First-principles data

formula & system & method & bond length from Ru to the ligand's alcohol O [Å] & shortest bond length from Ru to the ligand's carboxyl O [Å] & longest bond length from Ru to the ligand's carboxyl O [Å] & bond length from Ru to hydroxide [Å] & shortest bond length from Ru to water [Å] & longest bond length from Ru to water [Å] \\
\hline
aqueous [Ru(C4H3O6)(OH)(H2O)2] & octahedral, triplet, ligand bound by 1 alcohol O and 2 carboxyl O, protonated at alcohol O; ligand, in any protonation state: L-tartrate & B3LYP-D4/C-PCM with no outer waters & 1.901 & 1.986 & 2.030 & 1.896 & 2.103 & 2.121 \\